Task: estimate the r2SCAN+D4 result for Al3InSe4 [P1] (remark: doubtful: the cell and its end members may not have kept one structure).
Answer: energy of mixing from InSe and AlSe in the C2/m structure -1.441 meV/atom